{"formula": "Ga vacancy near the interface of Al2O3 on GaN(0001)", "case": "3.4 Å into the GaN from interface 1 (Ga-face (0001) GaN against Al2O3), site bonded to 4 N", "xc": "HISS", "remark": "one site in one model; a metastable level in HSE06; the defect moves or rebonds away from this site; includes a wider rearrangement of the stack; the same calculation in HSE06 missed its lab check", "transition level above valence band of GaN (+1/0) [eV]": 1.30}